{"compound": "GeH2(SiH3)-SiH3 SiGe cluster at the second transition state of aqueous H2O2 oxidation of its Ge-Si bond", "system": "6 further explicit waters, etchant at 1 mol/L, multistep oxidation; at this point: Ge-Si breaks", "method": "ωB97M-V/SMD//B3LYP-D4", "Wiberg index of the scissile Ge–Si bond to the leaving group": 0.29, "partial charge on the central Ge from IAO population analysis [e]": -0.34, "IAO partial charge of the leaving silicon atom [e]": 0.87}